Computed values

Q: What does r2SCAN meta-GGA give for N at the Σ5 (210)[001] symmetric tilt grain boundary in bcc Mo (substituting for Mo 0.5 Å from the boundary plane, one solute atom per 0.89 nm²) (remark: this method missed its lab check; the solute relaxes over 1 Å off that site)?
A: The E_seg vs. interstitial solute in bulk Mo (E_seg < 0: segregation favored) is -1.92 eV.